At the r²SCAN level, Ag at the Σ3 (112)[1-10] symmetric tilt grain boundary in fcc Rh (substituting for Rh, 1.41 solute atoms per nm²) shows a closest Ag-Rh approach of 2.69 Å, a Bader-analysis charge state of the silver solute (negative = electrons gained) of 0.09 e and a grain boundary expansion relative to the clean boundary, measured along the boundary normal of 0.03 Å.